Computed values

1. orthorhombic SrRh2B2 (strontium rhodium boride) [No. 70], (110) surface plane: r2SCAN surface energy 1.4 J m-2
2. trigonal Cd2Br3 (cadmium bromide) [No. 164], (11-20) surface plane: r²SCAN+rVV10 surface energy 0.0 J m-2
3. rhombohedral RhF3 (rhodium fluoride) [No. 167], (11-26) surface plane: r²SCAN+rVV10 (remark: may be polar) surface energy 1.6 J m-2
4. cubic Lu-Y-Pd compound LuYPd2 [No. 225], (331) surface plane: r2SCAN surface energy 1.3 J m-2
5. cubic Y3InN (yttrium indium nitride) [No. 221], (211) surface plane: PBE surface energy 1.4 J m-2
6. cubic Ti-Be compound TiBe [No. 221], (111) surface plane: r2SCAN surface energy 2.7 J m-2
7. ScW2 [Fd-3m], (111) surface, another cut: r2SCAN surface energy 2.6 J m-2
8. YNi2Si2 [I4/mmm], (001) surface, no spin: r2SCAN surface energy 1.9 J m-2
9. orthorhombic Ca2PtGe (calcium platinum germanide) [No. 38], (001) surface plane: r2SCAN surface energy 0.6 J m-2
10. monoclinic Sr2InN (strontium indium nitride) [No. 6], (100) surface plane: r²SCAN+rVV10 surface energy 0.7 J m-2
11. monoclinic CaScGe2 (calcium scandium germanide) [No. 11], (210) surface plane: r2SCAN surface energy 0.8 J m-2
12. CsIr2Si2 [I4/mmm], (001) surface, another cut: PBE surface energy 0.5 J m-2
13. tetragonal Li2ZrPtSb2 (lithium zirconium platinum antimonide) [No. 115], (001) surface plane: r²SCAN+rVV10 surface energy 0.4 J m-2
14. orthorhombic La-Au compound LaAu2 [No. 74], (011) surface plane: r²SCAN+rVV10 surface energy 1.1 J m-2
15. hexagonal Ba-Pd-Al compound BaPdAl [No. 194], (10-12) surface plane: r2SCAN surface energy 0.6 J m-2
16. monoclinic ScBeAlC2 (scandium beryllium aluminum carbide) [No. 10], (001) surface plane: r2SCAN surface energy 1.7 J m-2